Simulation summary

crystal; symmetry; case; functional; remark; result; expt.
BaNiO3; P63mc; Ag substituting for Ni, 1 in 6; r²SCAN0; doubtful; "net μ_spin per cell 1 Bohr magnetons; largest single-site spin moment (m_max) 0.416 Bohr magnetons"; -
CdO; P63mc; neutral Cd interstitial, 32-atom cell; HSE06; -; "computed widest band gap in the vicinity of the Fermi level 0.461 eV; computed energy separation between the highest filled and lowest empty states 0.000 eV"; undoped CdO (phase not stated): optical gap = 2.1 eV (table mostly from optical gaps)